Calculated properties

Formula & Space group & Method & Bulk modulus [GPa] \\
\hline
Ta$_{3}$Pt$_{4}$ & I4/mmm, #139 & DFT-PBEsol & 264 \\